Simulation summary

compound & space group & system & method & lowest optical phonon at the zone centre (negative if imaginary) [cm⁻¹] \\
\hline
SnSiO4 & Cmmm & on the lattice of SnGeO4 & PET-OMat-S (machine-learned potential) & 156.9 \\
niobium oxide diiodide (NbOI2) & C2 & -3% uniaxial strain along [001], other dimensions held & PBE+D3(BJ) & 52.72 \\
In2AlSbAs2 & P3m1 & +0.8% biaxial strain in the (0001) plane & PET-OMat-S+D3(BJ) (machine-learned potential) & 30.43 \\
ζ-Fe2N-type ditungsten carbide & - & +1.6% uniaxial strain along [001], other dimensions held & GGA-PBEsol & 97.81 \\
Fe6MnPt & P4/mmm & - & PET-OMat-S (machine-learned potential) & 119.0 \\
Ac2ZnSn & Fm-3m & +0.5% biaxial strain in the (001) plane & GGA-PBEsol & 83.87 \\
CoRhAl4 & R-3m & - & PET-OMat-S (machine-learned potential) & 87.21 \\
Mg2OsH6 & Fm-3m & +2% biaxial strain in the (111) plane & GGA-PBEsol & 157.4 \\
HgZn7S6Se2 & Cm & - & Stillinger-Weber (force field) & 53.59 \\
Pb3ZnSe4 & P3m1 & - & PET-OMAD-S (machine-learned potential) & -31.55 \\
HfAu2 & I4/mmm & - & r²SCAN & 93.20 \\
Hf3Zr2Se10 & P-3m1 & +1% biaxial strain in the (0001) plane, other dimensions held & PBE+D3(BJ) & 13.75 \\
In8Te2Se5S & P3m1 & - & PET-MAD-S 1.6+D3(BJ) (machine-learned potential) & 11.58 \\
tetradymite-type Sb2SeTe2 & R-3m & +1.2% uniaxial strain along [0001] & DFT-LDA & 49.59 \\
NbMoNi6 & P-6m2 & - & MACE-MPA-0 (machine-learned potential) & 99.55 \\
AlGa2P3 & I-4m2 & +3% biaxial strain in the (001) plane & GGA-PBEsol & 94.77 \\